According to DFT-HSE06, Si on Hf's site in HfSiO4 (space group I41/amd) (net spin 0 μB at charge 0 and 1 μB at charge -1) (remark: other motions may carry the capture; such barriers missed their lab check, and real ones can be far lower) has a Marcus capture barrier (hole capture at charge -1) of 1.17 eV.
At the HISS level, N_B in BN (space group F-43m, #216) (overall spin moment 1 μB when the defect charge is +1, 0 μB when it is 0) (remark: such barriers missed their lab check, and real ones can be far lower) shows a Marcus capture barrier (electron capture at charge +1) of 1.43 eV, a classical capture barrier from the configuration-coordinate curves (hole capture at charge 0) of 1.19 eV and a Marcus capture barrier (hole capture at charge 0) of 1.06 eV.
According to HISS, a vacancy of Ti in anatase TiO2 (space group I41/amd) (net spin 0 μB at charge -2 and 1 μB at charge -3, in a metastable form at charge -2) (remark: one charge is never the lowest (negative U); a lower electronic state was found; one vibration describes it poorly; the carrier changes its orbital on the way; the host also self-traps holes; from an extrapolated curve; such barriers missed their lab check, and real ones can be far lower) has a Marcus capture barrier (hole capture at charge -3) of 0.25 eV.
According to DFT-HSE06, Au on Zn's site in zinc-blende ZnS (space group F-43m) (net spin 2 μB at charge +1 and 1 μB at charge 0) (remark: such barriers missed their lab check, and real ones can be far lower) has a Marcus capture barrier (hole capture at charge 0) of 0.00 eV.